DFT results

crystal & symmetry & system & method & vacuum work function [eV] \\
\hline
Ca3AgSn3 & C2/m & (20-1) surface & r²SCAN & 3.04 \\
Ti4 V3 (11-20) surface & R-3m, #166 & - & PBEsol & 4.50 \\
Sb4 Ta5 (110) surface & I4/m, #87 & - & r²SCAN & 4.04 \\
RuSn & P213 & (100) surface & r²SCAN & 4.50 \\
B3 Ti1 V1 (131) surface & Cmcm, #63 & - & r²SCAN & 4.57 \\
BaAg3Al5 & Cmcm & (112) surface & r²SCAN & 3.66 \\
Pt2 Ti3 Zn1 (101) surface & Pmma, #51 & - & r²SCAN & 4.02 \\
Cu1 Hf2 Si4 (170) surface & Cmcm, #63 & - & r²SCAN+rVV10 & 4.47 \\
O1 Sc3 Zn1 (211) surface & Pm-3m, #221 & - & r²SCAN & 3.58 \\
B3 Mo2 (131) surface & Cmcm, #63 & - & r²SCAN & 4.83 \\
As1 Au2 P2 (010) surface & C2/m, #12 & - & r²SCAN & 5.15 \\
Ba1 Bi3 (111) surface & Pm-3m, #221 & - & r²SCAN+rVV10 & 3.43 \\
Zr6Ti12O & R-3m & (11-20) surface & r²SCAN & 3.19 \\
Au3 La3 Ni1 (3-2-12) surface & R-3, #148 & spin-restricted & r²SCAN+rVV10 & 2.98 \\
Hf2CuGe4 & Cmcm & (170) surface & r²SCAN+rVV10 & 4.45 \\
Ag6 Ca1 Ge2 (01-13) surface & P-3m1, #164 & - & r²SCAN+rVV10 & 4.09 \\